DFT results

Task: estimate the GGA-PBEsol result for CuPtIr [C2/m].
Answer: mean atomic volume 13.7 Å3/atom

Task: estimate the SOGGA result for LuLaBaO₂ [Pmmn] (m/n superlattice, m = 2, n = 2).
Answer: mean atomic volume 29.1 Å3/atom